Relaxed structures from a DFT study of these cases:
- interstitial O in Hf2Si (I4/mcm)
- interstitial O next to a vacancy of Hf in Hf2Si (I4/mcm)
- off-center O on Si's site in Hf2Si (I4/mcm)

They can include metastable forms and reference structures, such as a clean host or a free molecule. Learned potentials proposed many of the starting structures, and made any amorphous part.

A periodic cell (Hf128OSi64), relaxed in r2SCAN:
193
Lattice="-13.1119 0 -10.3484 0 13.1119 -10.3484 0 -13.1119 -10.3484" pbc="T T T"
Hf -10.85 -1.016 -28.445
Hf -12.084 -2.25 -25.866
Hf -8.804 -1.028 -25.869
Hf -10.862 1.03 -25.869
Hf -12.081 4.299 -25.877
Si -9.834 -3.278 -24.579
Si -6.559 0.002 -24.579
Si -9.832 3.275 -24.579
Hf -12.085 -4.305 -23.289
Hf -7.586 -2.25 -23.284
Hf -10.863 -1.029 -23.286
Hf -4.318 -1.022 -23.29
Hf -8.808 1.026 -23.284
Hf -12.084 2.248 -23.284
Hf -10.856 5.516 -23.29
Si -9.836 -3.278 -21.99
Si -6.561 0.001 -21.992
Si -9.833 3.273 -21.992
Hf -12.084 -8.804 -20.697
Hf -8.808 -7.582 -20.697
Hf -10.863 -5.527 -20.695
Hf -7.586 -4.306 -20.697
Hf -12.085 -2.251 -20.692
Hf -5.532 -2.247 -20.696
Hf -8.808 -1.029 -20.696
Hf -2.29 -0.988 -20.67
Hf -10.862 1.026 -20.696
Hf -4.32 1.042 -20.701
Hf -7.584 2.25 -20.698
Hf -12.081 4.302 -20.696
Hf -5.528 4.306 -20.698
Hf -8.792 5.514 -20.701
Hf -10.822 7.544 -20.67
Hf -12.031 10.915 -20.631
Si -9.832 -9.831 -19.402
Si -6.559 -6.558 -19.402
Si -9.834 -3.278 -19.402
Si -3.296 -3.278 -19.397
Si -6.559 0.002 -19.402
Si 0 0.018 -19.397
Si -9.832 3.275 -19.402
Si -3.28 3.281 -19.402
Si -6.553 6.554 -19.402
Si -9.815 9.834 -19.397
Hf -12.081 -10.855 -18.104
Hf -7.583 -8.806 -18.109
Hf -10.862 -7.586 -18.112
Hf -8.804 -5.528 -18.112
Hf -2.262 -5.54 -18.097
Hf -12.084 -4.306 -18.115
Hf -5.535 -4.309 -18.104
Hf -7.584 -2.249 -18.112
Hf -1.03 -2.248 -18.133
Hf -10.861 -1.027 -18.113
Hf -4.309 -1.027 -18.11
Hf -8.806 1.028 -18.108
Hf -2.251 1.031 -18.11
Hf -12.083 2.25 -18.112
Hf -5.529 2.251 -18.108
Hf -7.583 4.305 -18.108
Hf -10.861 5.525 -18.11
Hf -4.306 5.528 -18.108
Hf -8.803 7.583 -18.11
Hf -12.082 8.804 -18.133
Si -9.831 -9.834 -16.816
Si -6.556 -6.559 -16.816
Si -9.831 -3.277 -16.821
Si -3.281 -3.277 -16.812
Si -6.556 0.001 -16.816
Si -0.001 0.003 -16.812
Si -9.833 3.278 -16.816
Si -3.279 3.278 -16.816
Si -6.556 6.555 -16.816
Si -9.831 9.833 -16.812
Hf -7.583 -10.861 -15.523
Hf -5.528 -8.806 -15.523
Hf -8.801 -7.589 -15.524
Hf -2.25 -7.586 -15.52
Hf -10.85 -5.54 -15.535
Hf -4.308 -5.528 -15.52
Hf -7.577 -4.309 -15.528
Hf -1.028 -4.306 -15.517
Hf -12.082 -2.248 -15.499
Hf -5.528 -2.249 -15.52
Hf -8.803 -1.027 -15.523
Hf -2.251 -1.027 -15.52
Hf -10.861 1.031 -15.523
Hf -4.306 1.028 -15.524
Hf -1.029 2.25 -15.52
Hf -7.583 2.251 -15.524
Hf -12.083 4.306 -15.52
Hf -5.529 4.305 -15.524
Hf -8.806 5.528 -15.524
Hf -2.251 5.525 -15.523
Hf -10.861 7.583 -15.52
Hf -4.309 7.583 -15.523
Hf -7.584 8.805 -15.52
Hf -5.535 10.865 -15.528
Si -3.28 -9.831 -14.23
Si -6.553 -6.558 -14.23
Si 0 -6.556 -14.23
Si -9.815 -3.278 -14.235
Si -3.278 -3.278 -14.23
Si -6.553 0.002 -14.23
Si 0 0 -14.23
Si -9.832 3.281 -14.23
Si -3.28 3.275 -14.23
Si 0 6.537 -14.235
Si -6.559 6.554 -14.23
Si -3.296 9.834 -14.235
Hf -12.031 -4.359 -13.002
Hf -10.822 -0.988 -12.963
Hf -2.29 7.544 -12.963
Hf -2.256 -12.072 -12.941
Hf -5.53 -10.86 -12.937
Hf -7.582 -8.808 -12.937
Hf -1.028 -8.804 -12.936
Hf -4.304 -7.582 -12.936
Hf -8.794 -5.534 -12.941
Hf -2.249 -5.527 -12.937
Hf -5.526 -4.306 -12.936
Hf -1.027 -2.251 -12.94
Hf -7.58 -2.247 -12.936
Hf -4.304 -1.029 -12.936
Hf -8.792 1.042 -12.931
Hf -2.249 1.026 -12.936
Hf -12.081 2.254 -12.936
Hf -5.528 2.25 -12.934
Hf -7.584 4.306 -12.934
Hf -1.03 4.302 -12.936
Hf -10.862 5.53 -12.936
Hf -4.32 5.514 -12.931
Hf -8.808 7.585 -12.936
Hf -5.532 8.803 -12.936
Si -3.279 -9.829 -11.643
Si -6.551 -6.557 -11.643
Si 0 -6.554 -11.642
Si -9.816 -3.278 -11.642
Si -3.276 -3.278 -11.642
Si -6.551 0.001 -11.641
Si 0 -0.002 -11.642
Si -9.833 3.283 -11.641
Si -3.279 3.273 -11.641
Si 0 6.538 -11.642
Si -6.561 6.555 -11.641
Si -3.296 9.834 -11.642
O 0 9.834 -11.642
Hf -1.03 -10.858 -10.348
Hf -2.249 -7.582 -10.348
Hf -4.304 -5.527 -10.348
Hf -7.58 -4.308 -10.348
Hf -1.027 -4.305 -10.344
Hf -5.526 -2.25 -10.348
Hf -8.794 -1.022 -10.343
Hf -2.249 -1.029 -10.347
Hf -10.856 1.04 -10.343
Hf -4.304 1.026 -10.348
Hf -1.028 2.248 -10.348
Hf -7.582 2.252 -10.347
Hf -5.53 4.304 -10.347
Hf -2.256 5.516 -10.343
Hf -4.318 7.578 -10.343
Hf -1.081 8.753 -10.282
Si 0 -6.556 -9.054
Si -3.278 -3.278 -9.054
Si -6.553 0.002 -9.054
Si 0 0 -9.054
Si -3.28 3.275 -9.054
Si 0 6.537 -9.049
Hf -1.029 -8.806 -7.763
Hf -2.251 -5.528 -7.764
Hf -5.528 -4.307 -7.763
Hf -7.577 -2.247 -7.756
Hf -1.028 -2.25 -7.767
Hf -4.308 -1.028 -7.764
Hf -8.801 1.033 -7.76
Hf -2.25 1.03 -7.764
Hf -5.528 2.25 -7.761
Hf -1.031 4.299 -7.756
Hf -4.311 5.523 -7.76
Si -0.001 -6.559 -6.472
Si -3.281 -3.279 -6.472
Si -6.556 0.003 -6.468
Si 0.001 0.003 -6.472
Si -3.281 3.278 -6.468
Si 0.001 6.553 -6.463
Hf -1.03 -4.308 -5.151
Hf -2.262 -1.016 -5.187
Hf -4.311 1.033 -5.176
Hf -1.031 2.257 -5.18
Si 0 0.018 -3.887
Hf -1.081 -2.197 -2.653
Si 0 0.018 -1.294

A periodic cell (Hf127OSi64), relaxed in r2SCAN:
192
Lattice="-13.1119 0 -10.3484 0 13.1119 -10.3484 0 -13.1119 -10.3484" pbc="T T T"
Si -13.103 0.005 -29.748
Hf -10.847 -1.014 -28.445
Si -13.11 -0.001 -27.163
Hf -12.082 -2.25 -25.867
Hf -8.8 -1.026 -25.867
Hf -10.861 1.033 -25.867
Hf -12.094 4.318 -25.862
Si -9.832 -3.278 -24.579
Si -13.11 -0.001 -24.58
Si -6.552 0 -24.576
Si -9.836 3.279 -24.578
Hf -10.864 -7.582 -23.284
Hf -8.808 -5.526 -23.284
Hf -12.083 -4.307 -23.284
Hf -7.578 -2.253 -23.284
Hf -10.861 -1.029 -23.285
Hf -8.804 1.028 -23.284
Hf -12.087 2.252 -23.284
Hf -10.868 5.504 -23.281
Si -9.832 -3.278 -21.989
Si -6.554 -0.001 -21.994
Si -9.834 3.276 -21.989
O -12.939 9.661 -22.017
Hf -12.086 -8.808 -20.696
Hf -8.811 -7.579 -20.692
Hf -10.864 -5.526 -20.695
Hf -7.582 -4.304 -20.696
Hf -12.082 -2.249 -20.703
Hf -5.517 -2.25 -20.7
Hf -8.803 -1.027 -20.7
Hf -2.264 -1.014 -20.687
Hf -10.862 1.032 -20.701
Hf -4.306 1.028 -20.706
Hf -7.584 2.25 -20.699
Hf -12.091 4.294 -20.695
Hf -5.528 4.306 -20.699
Hf -8.818 5.54 -20.707
Hf -10.888 7.61 -20.728
Hf -12.029 10.89 -20.648
Si -9.836 -9.825 -19.397
Si -6.565 -6.554 -19.397
Si -9.832 -3.275 -19.402
Si -3.283 -3.287 -19.399
Si -13.11 0 -19.407
Si -6.552 0 -19.407
Si -9.834 3.282 -19.407
Si -3.278 3.274 -19.407
Si -6.56 6.556 -19.407
Si -9.817 9.842 -19.402
Hf -8.799 -12.072 -18.102
Hf -12.083 -10.856 -18.104
Hf -7.589 -8.801 -18.101
Hf -10.87 -7.575 -18.094
Hf -4.318 -7.591 -18.102
Hf -8.815 -5.52 -18.094
Hf -2.264 -5.543 -18.097
Hf -12.085 -4.305 -18.085
Hf -5.534 -4.307 -18.104
Hf -1.025 -2.253 -18.133
Hf -7.581 -2.246 -18.113
Hf -10.855 -1.024 -18.111
Hf -4.303 -1.032 -18.113
Hf -8.801 1.034 -18.113
Hf -2.246 1.025 -18.113
Hf -12.083 2.248 -18.111
Hf -5.53 2.252 -18.114
Hf -7.588 4.31 -18.115
Hf -10.868 5.537 -18.125
Hf -4.312 5.523 -18.113
Hf -8.815 7.59 -18.125
Hf -12.076 8.798 -18.136
Si -9.838 -9.824 -16.806
Si -6.566 -6.552 -16.806
Si -9.827 -3.268 -16.816
Si -3.277 -3.28 -16.814
Si -13.11 0.001 -16.824
Si -6.552 0.002 -16.82
Si -9.836 3.284 -16.82
Si -3.28 3.274 -16.82
Si -6.562 6.558 -16.82
Si -9.828 9.836 -16.813
Hf -12.084 -2.229 -15.58
Hf -7.585 -10.86 -15.519
Hf -5.529 -8.805 -15.519
Hf -8.829 -7.561 -15.509
Hf -2.252 -7.589 -15.519
Hf -10.896 -5.494 -15.498
Hf -4.311 -5.529 -15.519
Hf -7.596 -4.296 -15.513
Hf -1.028 -4.308 -15.518
Hf -5.525 -2.248 -15.522
Hf -8.8 -1.022 -15.521
Hf -2.248 -1.03 -15.522
Hf -10.859 1.033 -15.526
Hf -4.304 1.026 -15.528
Hf -1.03 2.247 -15.522
Hf -7.583 2.254 -15.528
Hf -12.084 4.305 -15.522
Hf -5.532 4.305 -15.528
Hf -8.809 5.531 -15.528
Hf -2.256 5.522 -15.521
Hf -10.863 7.585 -15.523
Hf -4.311 7.581 -15.526
Hf -7.583 8.806 -15.522
Hf -5.523 10.862 -15.522
Si -3.278 -9.838 -14.227
Si -6.557 -6.554 -14.23
Si 0 -6.558 -14.231
Si -9.876 -3.264 -14.2
Si -3.277 -3.279 -14.231
Si -13.104 -0.018 -14.219
Si -6.55 0.006 -14.234
Si -9.833 3.284 -14.232
Si -3.284 3.272 -14.234
Si -6.562 6.555 -14.232
Si -0.014 6.598 -14.2
Si -3.26 9.826 -14.219
Hf -10.816 -0.984 -12.953
Hf -2.294 7.538 -12.953
Hf -5.529 -10.86 -12.938
Hf -7.59 -8.8 -12.934
Hf -1.025 -8.812 -12.935
Hf -4.306 -7.586 -12.936
Hf -8.782 -5.522 -12.932
Hf -2.249 -5.529 -12.937
Hf -5.53 -4.303 -12.936
Hf -1.027 -2.251 -12.94
Hf -7.575 -2.238 -12.942
Hf -4.303 -1.029 -12.938
Hf -8.786 1.048 -12.934
Hf -2.249 1.025 -12.938
Hf -12.078 2.238 -12.937
Hf -5.531 2.253 -12.937
Hf -7.586 4.308 -12.934
Hf -1.04 4.297 -12.942
Hf -4.326 5.508 -12.934
Hf -5.516 8.8 -12.937
Hf -4.305 12.077 -12.94
Si -13.105 -0.016 -11.65
Si -3.262 9.827 -11.65
Si -3.277 -9.836 -11.645
Si -6.554 -6.556 -11.64
Si 0 -6.558 -11.641
Si -9.774 -3.26 -11.649
Si -3.276 -3.279 -11.644
Si -6.548 0.006 -11.64
Si 0.001 -0.002 -11.644
Si -9.834 3.285 -11.639
Si -3.284 3.27 -11.64
Si -0.018 6.496 -11.649
Si -6.563 6.556 -11.639
Hf -1.028 -10.873 -10.351
Hf -2.251 -7.586 -10.351
Hf -4.31 -5.528 -10.353
Hf -1.028 -4.307 -10.355
Hf -2.249 -1.029 -10.351
Hf -7.572 -4.299 -10.346
Hf -5.52 -2.243 -10.349
Hf -8.788 -1.015 -10.339
Hf -10.854 1.041 -10.341
Hf -4.303 1.025 -10.346
Hf -1.035 2.242 -10.349
Hf -7.584 2.254 -10.343
Hf -5.532 4.306 -10.343
Hf -2.263 5.51 -10.339
Hf -4.319 7.576 -10.341
Hf -1.056 8.751 -10.3
Si -0.003 -6.558 -9.053
Si -3.278 -3.28 -9.059
Si -0.008 6.539 -9.054
Si -6.549 0.005 -9.049
Si -3.283 3.271 -9.049
Hf -1.032 -8.809 -7.765
Hf -2.254 -5.535 -7.763
Hf -5.526 -4.306 -7.763
Hf -7.57 -2.245 -7.755
Hf -1.03 -2.247 -7.768
Hf -4.303 -1.029 -7.762
Hf -2.249 1.025 -7.762
Hf -5.53 2.252 -7.755
Hf -1.033 4.292 -7.755
Si -0.01 -6.563 -6.468
Si -3.279 -3.28 -6.476
Si -6.55 0.002 -6.462
Si -3.28 3.272 -6.462
Si -0.003 6.55 -6.465
Hf -1.049 -4.306 -5.232
Hf -2.234 -1.044 -5.173
Hf -4.296 1.018 -5.169
Hf -1.028 2.245 -5.173
Hf -0.91 -2.368 -2.608
Hf -2.243 1.027 -2.592

A periodic cell (Hf128OSi63), relaxed in r2SCAN:
192
Lattice="-13.1119 0 -10.3484 0 13.1119 -10.3484 0 -13.1119 -10.3484" pbc="T T T"
Hf -12.086 2.252 -28.45
Hf -12.084 -2.252 -25.856
Hf -8.802 -1.027 -25.867
Hf -10.862 1.025 -25.863
Hf -12.085 4.31 -25.865
Si -13.11 -6.546 -24.581
Si -9.829 -3.277 -24.576
Si -6.548 0 -24.576
Si -9.831 3.279 -24.575
Hf -12.082 -4.3 -23.285
Hf -7.58 -2.25 -23.283
Hf -10.857 -1.027 -23.285
Hf -8.799 1.028 -23.283
Hf -12.082 2.252 -23.285
Hf -10.861 5.528 -23.283
Hf -12.093 8.811 -23.279
Si -9.831 -3.276 -21.99
Si -6.546 -0.001 -21.99
Si -9.831 3.277 -21.99
Hf -12.073 -8.749 -20.673
Hf -8.81 -7.584 -20.697
Hf -10.862 -5.524 -20.695
Hf -7.583 -4.306 -20.697
Hf -5.524 -2.252 -20.699
Hf -12.082 -2.249 -20.695
Hf -2.244 -1.06 -20.681
Hf -8.8 -1.028 -20.698
Hf -10.859 1.028 -20.692
Hf -4.275 1.016 -20.703
Hf -7.575 2.249 -20.699
Hf -12.082 4.306 -20.696
Hf -5.515 4.3 -20.698
Hf -8.805 5.528 -20.698
Hf -10.865 7.587 -20.7
Hf -12.095 10.833 -20.676
Si -9.84 -9.832 -19.399
Si -6.559 -6.558 -19.403
Si -9.832 -3.276 -19.404
Si -3.287 -3.288 -19.403
Si -6.546 -0.001 -19.406
Si -9.829 3.278 -19.406
Si -3.256 3.27 -19.411
Si -6.554 6.554 -19.406
Si -9.834 9.834 -19.407
Si -0.015 -0.046 -19.267
Hf -8.809 -12.078 -18.108
Hf -7.585 -8.807 -18.109
Hf -10.864 -7.578 -18.105
Hf -8.805 -5.526 -18.107
Hf -12.084 -4.3 -18.108
Hf -5.532 -4.31 -18.107
Hf -1.042 -2.278 -18.096
Hf -7.583 -2.25 -18.109
Hf -10.862 -1.025 -18.117
Hf -4.301 -1.034 -18.112
Hf -8.8 1.028 -18.116
Hf -2.246 1.029 -18.119
Hf -12.085 2.249 -18.122
Hf -5.517 2.246 -18.115
Hf -7.579 4.303 -18.114
Hf -10.859 5.529 -18.113
Hf -4.299 5.521 -18.116
Hf -8.804 7.586 -18.113
Hf -12.08 8.806 -18.115
Hf -10.853 12.085 -18.115
Si -9.835 -9.832 -16.81
Si -6.557 -6.558 -16.813
Si -9.833 -3.276 -16.817
Si -3.286 -3.282 -16.809
Si -6.555 -0.002 -16.818
Si -0.006 -0.012 -16.818
Si -9.831 3.277 -16.824
Si -3.272 3.275 -16.816
Si -6.553 6.554 -16.821
Si -9.835 9.837 -16.815
Hf -7.582 -10.862 -15.522
Hf -5.523 -8.809 -15.518
Hf -8.806 -7.583 -15.519
Hf -2.247 -7.584 -15.524
Hf -10.864 -5.522 -15.519
Hf -4.308 -5.532 -15.52
Hf -7.587 -4.306 -15.519
Hf -1.031 -4.305 -15.52
Hf -12.081 -2.261 -15.53
Hf -5.532 -2.251 -15.521
Hf -8.813 -1.029 -15.52
Hf -2.254 -1.03 -15.508
Hf -10.862 1.027 -15.512
Hf -4.308 1.027 -15.522
Hf -7.583 2.248 -15.526
Hf -1.024 2.248 -15.519
Hf -12.078 4.32 -15.531
Hf -5.526 4.304 -15.525
Hf -8.803 5.532 -15.529
Hf -2.251 5.528 -15.523
Hf -10.86 7.587 -15.523
Hf -4.308 7.582 -15.525
Hf -7.582 8.805 -15.526
Hf -5.528 10.863 -15.525
Si -3.27 -9.838 -14.225
Si -6.555 -6.558 -14.226
Si -9.839 -3.272 -14.222
Si -3.283 -3.28 -14.225
Si -6.562 0.001 -14.228
Si -0.001 -0.001 -14.206
Si -9.821 3.29 -14.248
Si -3.279 3.277 -14.23
Si -6.556 6.554 -14.231
Si -0.001 6.558 -14.228
Si -3.285 9.828 -14.23
Hf -12.083 2.28 -12.998
Hf -5.511 -10.866 -12.93
Hf -7.579 -8.81 -12.933
Hf -1.023 -8.785 -12.942
Hf -4.301 -7.589 -12.931
Hf -8.806 -5.526 -12.933
Hf -2.252 -5.526 -12.934
Hf -5.533 -4.306 -12.934
Hf -1.031 -2.251 -12.935
Hf -7.594 -2.247 -12.93
Hf -10.915 -1.028 -12.943
Hf -4.313 -1.028 -12.935
Hf -8.825 1.025 -12.937
Hf -2.254 1.028 -12.938
Hf -5.532 2.25 -12.937
Hf -7.588 4.304 -12.935
Hf -1.029 4.306 -12.934
Hf -10.864 5.534 -12.942
Hf -4.308 5.525 -12.937
Hf -8.803 7.586 -12.936
Hf -2.253 7.581 -12.935
Hf -5.531 8.802 -12.935
Hf -1.039 10.837 -12.947
Hf -4.288 12.088 -12.935
Si -3.248 -9.843 -11.641
Si -6.554 -6.559 -11.642
Si 0 -6.542 -11.644
Si -9.846 -3.27 -11.645
Si -3.283 -3.277 -11.642
Si -6.567 0.002 -11.641
Si 0 0.001 -11.643
Si -9.849 3.283 -11.639
Si -3.28 3.277 -11.642
Si -6.559 6.553 -11.642
Si -0.001 6.553 -11.642
Si -3.28 9.828 -11.642
O -12.711 1.009 -11.496
Hf -0.955 -10.893 -10.386
Hf -7.588 -4.307 -10.353
Hf -5.535 -2.248 -10.351
Hf -8.833 -1.018 -10.358
Hf -7.594 2.252 -10.351
Hf -1.03 8.801 -10.35
Hf -2.242 -7.58 -10.348
Hf -4.306 -5.529 -10.35
Hf -1.031 -4.3 -10.348
Hf -2.255 -1.026 -10.348
Hf -4.313 1.029 -10.349
Hf -10.938 1.058 -10.341
Hf -1.028 2.252 -10.348
Hf -5.53 4.305 -10.347
Hf -2.252 5.527 -10.349
Hf -4.31 7.579 -10.35
Si -3.284 -3.277 -9.058
Si -6.568 0 -9.06
Si -0.001 -0.001 -9.067
Si -3.28 3.278 -9.056
Si -0.001 6.556 -9.054
Si -0.003 -6.539 -9.048
Hf -1.027 -8.797 -7.76
Hf -2.253 -5.526 -7.761
Hf -5.532 -4.306 -7.765
Hf -7.589 -2.246 -7.762
Hf -1.031 -2.249 -7.774
Hf -4.312 -1.027 -7.766
Hf -2.25 1.026 -7.771
Hf -5.529 2.25 -7.762
Hf -1.027 4.307 -7.763
Hf -4.308 5.527 -7.76
Hf -2.251 7.584 -7.76
Si -0.002 -6.55 -6.464
Si -3.282 -3.279 -6.474
Si -6.557 0.002 -6.468
Si -0.004 -0.005 -6.457
Si -3.277 3.276 -6.47
Si 0 6.56 -6.471
Hf -1.036 -4.304 -5.171
Hf -2.266 -1.036 -5.181
Hf -4.301 1.031 -5.168
Hf -1.026 2.258 -5.173
Si -0.022 -0.033 -3.96
Hf -2.218 1.016 -2.608
